According to r2SCAN, BaNb₂O₆ (R3m) has a piezoelectric d coefficient for hydrostatic loading of 15.4 pC/N, a lowest principal piezoelectric d coefficient (E ∥ polar axis) of -4.6 pC/N, a highest piezoelectric charge constant in shear of 33.8 pC/N and a max. thickness-shear k² of 9.6 %.
At the r2SCAN level, Al2B3O6N (P63mc) shows an enthalpy of formation of -2.56 eV atom⁻¹.
At the G0W0 from r2SCAN level, HgGaBSe4 (I-4) shows a smallest direct energy gap from single-shot GW with r²SCAN orbitals and eigenvalues of 2.21 eV and a lowest direct bandgap relative to the fundamental bandgap (one-shot GW from r2SCAN) of 0.03 eV.
According to r2SCAN, Pd₄PtZnSe (P4/mmm) has a calculated density of 11.55 g/cm³, an E_hull (compound itself excluded from the hull) of 1 meV/atom, an E_coh per atom of 4.07 eV atom⁻¹ and a Fermi-level density of states of 0.22 per eV per atom.
According to r2SCAN, Chevrel-phase KMo₆S₈ has a calculated density of 4.89 g/cm³, an E_hull (compound itself excluded from the hull) of 29 meV/atom, an E_coh per atom of 4.79 eV atom⁻¹ and a Fermi-level density of states of 0.52 per eV per atom.
At the r2SCAN level, PtSi₂ (Fm3̄m) shows a calculated density of 8.71 g/cm³, an E_coh per atom of 5.43 eV atom⁻¹ and a Fermi-level density of states of 0.246 per eV per atom.
According to vdW-DF3-opt2, K₂NaInP₂ (Ibam) has a calculated density of 2.87 g/cm³ and an E_hull (compound itself excluded from the hull) of 7 meV/atom. In the lab, K2NaInP2 (phase not stated) shows a density of 2.813 g/cm³ (orthorhombic, X-ray density).
At the PBEsol level, TaRh (P4/mmm) shows a calculated density of 15.33 g/cm³ and a Fermi-level density of states of 0.72 per eV per atom.
At the r2SCAN level, Ba3PtHg (I4mm) shows an atomic volume of 38.0 Å^3/atom.
At the LDA level, SnO₂ (C2/m) (remark: without LO-TO splitting) shows a highest optical phonon frequency at Γ of 754 cm^-1. When SnO2 (rutile, P42/mnm) is measured, the highest zone-centre phonon is 782 cm⁻¹ (single crystal, B2g).
At the HSE06 level, K2CuSb (Cmcm) shows a theoretical bandgap energy of 1.76 eV.
According to r2SCAN, Na3ZrSbO6 (R-3c) has an atomic volume of 13.4 Å^3/atom.